DFT results

optB88-vdW//rev-vdW-DF2 gives SiH2Cl2* dissociating to SiHCl2* and H* on δ-Ni2Si(100) (b < a < c), Ni-terminated and precovered with 22.9 Ni/nm² (1.05 nm² surface supercell) (remark: not checked against measurements; an adsorbed state may be short-lived; it may split as it lands) an energy of reaction with all species adsorbed separately of -1.76 eV.

RPBE//rev-vdW-DF2 predicts that the reaction CH3NC(CH3)NCH2* → CH3NC(CH3)N* + CH2* on Sc/Si-terminated ScSi(010) (axes c < a < b) (remark: not checked against measurements) has an energy of reaction with all species adsorbed separately of -0.13 eV.

r2SCAN+rVV10 gives the reaction SiHCl(g) → SiHCl* (addition to dangling bonds; one Si atom bonds to the bare site) at a bare Si atom on 2×1-reconstructed 3C-SiC(001) surface, otherwise fully H-terminated (neighbouring Si site occupied by H, cell area 1.52 nm²) (remark: not checked against measurements) a reaction energy relative to the separated reactants of -2.37 eV.

r2SCAN+rVV10//rev-vdW-DF2 gives the surface reaction H2O_ads → OH_ads + H_ads on Mo(321) with 3.0 × 10¹⁴ cm⁻² of preadsorbed (CH3)3CN (1.67 nm² surface supercell) (remark: not checked against measurements; the layer rearranges into a lower form than its reference; the layer has a lower arrangement that the search missed; the search may have missed a lower arrangement of the layer) an energy of reaction with all species adsorbed separately of -1.93 eV.

RPBE//rev-vdW-DF2 gives the reaction CH2C(O)CHCCH* → CH2CCHCCH* + O* on Al/Ir-terminated IrAl(110) precovered with 11.7 Al per nm² (1.02 nm² cell) (remark: not checked against measurements; the surface itself rearranges; an adsorbed state may be short-lived) an energy of reaction with all species adsorbed separately of -0.57 eV.

optB88-vdW//rev-vdW-DF2 gives the reaction Co(tmeda)Cl2* → CoCl2* + tmeda* on Co/Si-terminated CoSi2(110) (tmeda: tetramethylethylenediamine) (remark: this method puts whole depositions too far uphill) an energy of reaction with all species adsorbed separately of -0.41 eV.

rev-vdW-DF2 gives Hf(NH)Cl2(a) → Hf(NH)Cl(a) + Cl(a) on HfN(100)-Hf/N (remark: this method puts whole depositions too far uphill) an energy of reaction with all species adsorbed separately of -0.03 eV.

rev-vdW-DF2 gives the reaction Si3H8* → SiH3SiHSiH3* + H* on Si-terminated tetragonal MoSi2(112) precovered with 1.8 C6H6 per nm² (1.65 nm² cell) (remark: not checked against measurements; an adsorbed state may be short-lived) an energy of reaction with all species adsorbed separately of -0.79 eV.

HSE06-D3(BJ)//r2SCAN+rVV10 gives the reaction Si2H6(g) → SiH3* + SiH3* (dissociative adsorption; SiH3 goes to the P atom and SiH3 to the In atom) at the two atoms of one dimer (bare In and bare P) on adsorbate-free InP(001) in the 2×4 mixed-dimer structure (surface cell area 2.77 nm²) (remark: not checked against measurements) a reaction energy for the lowest-energy site found, from separated reactants to product of -1.35 eV.

r2SCAN+rVV10//rev-vdW-DF2 gives the reaction HBr* → Br* + H* on Si/Ti-terminated C54-TiSi2(131) (axes a < b < c) (remark: not checked against measurements) an energy of reaction with all species adsorbed separately of -1.69 eV.

r2SCAN+rVV10//rev-vdW-DF2 predicts that SiHF2* → SiHF* + F* on Ir(100) (remark: not checked against measurements) has an energy of reaction with all species adsorbed separately of 0.57 eV.

RPBE//r2SCAN+rVV10 gives the reaction O-H* + O-La(iPrCp)2* → (O)2La(iPrCp)* + iPrCpH (later ligand exchange; following O-H* + La(iPrCp)3 → O-La(iPrCp)2* + iPrCpH; the grafted La is bonded to one O and two OH of the surface) on hydroxyl-covered (0001) face of hexagonal La2O3 with an areal density of 10.0 OH nm⁻² (surface cell area 1.20 nm²) (remark: not checked against measurements) an energy of reaction to the separated products of 0.09 eV, an energy of reaction to the separated products, best of the sites examined of 0.04 eV, a reaction energy with products still adsorbed of 0.67 eV and an energy needed to release the adsorbed product into the gas phase of -0.59 eV.